First-principles data

We ran HSE06 on O-site vacancy in 5:1 In:Hf amorphous oxide (cation atomic ratio) (O site adjacent to 4 × In, average of 7 such sites) (remark: a learned potential made the glass; probably too shallow; leaves out levels buried in the valence band; some of its traps are shallow in r2SCAN, and may ionise in a larger cell) and found that its filled Kohn-Sham defect level relative to the conduction band minimum (charge 0) is -1.06 eV.